DFT results

compound & space group & functional & result \\
\hline
FeZn & P4/nmm & DFT (r2SCAN) & E$_f$ 0.0 eV per atom \\
HfWSi & Pnma & DFT (r2SCAN) & net spin moment 0.0 μ_B/atom \\